Within r²SCAN, the (111) facet of MgVO3 (space group #63) is found to have an E_ads of intact H2O with the calculation's own functional of -0.81 eV.

Pd4Ag3 (space group Immm) was studied in RPBE (remark: +1.39 eV on another face), where its adsorption energy of atomic oxygen at the GGA-RPBE level equals 1.68 eV.

LaSbS3 (space group #14) was studied in r2SCAN+rVV10, where its total magnetic moment per atom equals 0.00 Bohr magnetons per atom.

Within r²SCAN, BaLa2Te4 (space group #62) is found to have a rigidity modulus of 18 GPa and an E-modulus of 45 GPa.

Pd2Sb3Se (space group P-3m1) was studied in r2SCAN+rVV10, where its rigidity modulus equals 29 GPa and its E-modulus equals 76 GPa.

Ta5Ga2Si (space group #140) was studied in revTPSS, where its mean atomic volume equals 16.0 Å3/atom.

TbNb2N4 (space group Cmcm) was studied in r²SCAN, where its rigidity modulus equals 155 GPa and its E-modulus equals 387 GPa.

A dilute Ag solute in MgZr3N4 (space group #139) was studied in r²SCAN, where its enthalpy of solution of Ag equals 2.32 eV, its E_sol(Ag) at the solubility limit equals 2.32 eV and its relaxation volume of the Ag solute equals 2.7 Å^3.

The (001) surface of ZrMoN (space group P4/nmm) was studied in r²SCAN (remark: on (001), next to N and Zr), where its energy barrier for H2 dissociation from the molecularly adsorbed state (r²SCAN) equals 0.77 eV, its r2SCAN E_act for surface dissociation of H2 (gas-phase initial state) equals 0.598 eV, its adsorption energy ΔE_ads of H2 dissociated into neighboring fragments, calculated with r2SCAN equals 0.55 eV and its r2SCAN transition-state energy for H2 dissociation equals 0.60 eV.

Within r²SCAN, the (111) facet of Ta2MnOs (space group #225) is found to have a specific surface energy of 2.68 J/m2.

Within HSE, Cu2BeSiS4 (space group #121) is found to have a heat of formation of -0.72 eV per atom.

Within r²SCAN, BaLaCuTe3 (space group #63) is found to have a total magnetic moment per atom of 0.00 Bohr magnetons per atom.

Cu8Zn3 (space group C2/m) was studied in r2SCAN+rVV10, where its mean atomic volume equals 11.8 Å3/atom.

Zn(NH3)CO3 (space group Pna21) (gap: HSE06) was studied in the Bethe-Salpeter equation (on r2SCAN's bands, from HSE06's gap), where its first bright exciton energy (based on the HSE06 gap) equals 5.58 eV.

MgSc5N6 (space group #12) was studied in r²SCAN, where its bulk elastic modulus equals 198 GPa.

Within r2SCANh, Mg18Hg17GaS36 (space group #5) is found to have a calculated energy band gap of 0.00 eV.

monoclinic niobium(IV) telluride (space group #12) was studied in r²SCAN, where its bulk elastic modulus equals 32 GPa.

Within r²SCAN, a neutral vacant Pr site in PrIr2Zn4 (space group #139) (remark: 4f moments left out) is found to have a vacancy-induced Δμ_tot of 0.00 μ_B.

Within rev-vdW-DF2, Bi2SnTe4 (space group #166) is found to have a heat of formation of -0.25 eV per atom. When it is measured, the formation enthalpy is -170.5 kJ/mol (298 K, EMF).

Within r²SCAN, the (100) facet of AgAl8 (space group #139) is found to have a specific surface energy of 1.01 J/m2.

Within r2SCAN+D4, Zr2PCl2 (space group #164) is found to have a rigidity modulus of 21 GPa and an E-modulus of 52 GPa.

Within r²SCAN, Y2Ag7 (space group #63) is found to have a total magnetic moment per atom of 0.00 Bohr magnetons per atom.

Within r2SCAN+rVV10, CaSc4O6 (space group #63) is found to have a D_calc of 4.15 g/cm³, an E_compound − E_competing phases of 44 meV per atom, a cohesion energy of 6.82 eV per atom and a N(E_F) of 0.31 per eV per atom.

Within r²SCAN, famatinite In0.25Ga0.75As is found to have a bulk elastic modulus of 68 GPa.